{"compound": "NbCuZn2", "space_group": "#123", "method": "hybrid DFT (HSE06)", "c13 [GPa]": 100.8, "c33 [GPa]": 162.0, "c44 [GPa]": 105.8, "Poisson's ratio νH in the Hill approximation": 0.286, "polycrystalline longitudinal sound velocity [km/s]": 5.119, "transverse acoustic velocity vT in polycrystalline form [km/s]": 2.803}
{"compound": "RbIrTe2", "space_group": "#164", "method": "DFT-PBEsol", "c13 [GPa]": 27.67, "c33 [GPa]": 64.57, "c44 [GPa]": 23.31, "Poisson's ratio νH in the Hill approximation": 0.264, "polycrystalline longitudinal sound velocity [km/s]": 3.386, "transverse acoustic velocity vT in polycrystalline form [km/s]": 1.918}